scalar-relativistic ωB97M-V run on an isolated pair of neutral P and Nb atoms, lowest electronic state found, head-on collision, by centre-of-mass energy (remark: not checked against measurements) finished: minimum approach distance at an energy of 1 eV = 1.679 angstrom, minimum approach distance at an energy of 3 eV = 1.620 angstrom, minimum approach distance at an energy of 10 eV = 1.482 angstrom, minimum approach distance at an energy of 30 eV = 1.279 angstrom, minimum approach distance at an energy of 100 eV = 1.021 angstrom, minimum approach distance at an energy of 300 eV = 0.771 angstrom